DFT results

At the HSE level, a sheet of Cr2AsPS8 (remark: doubtful: it includes the strain energy of another functional's geometry) shows a mixing enthalpy ΔH_mix with respect to CrPS4 and CrAsS4 in the same 2D structure of 2.300 meV atom⁻¹.